{"compound": "InGaZnO₄ in the amorphous phase", "system": "O atom (bonded to 1 In, 1 Ga and 1 Zn; 3.98 Å from the defect) at interstitial H (charge +1; as a hydroxyl; nearest metals Ga at 2.5 Å, Zn at 2.5 Å, Zn at 2.5 Å, Zn at 2.6 Å and Ga at 3.0 Å)", "method": "LAK on r²SCAN geometries", "remark": "such values missed their lab check; a learned potential made the glass", "quadrupole coupling C_Q of ¹⁷O [MHz]": 3.60}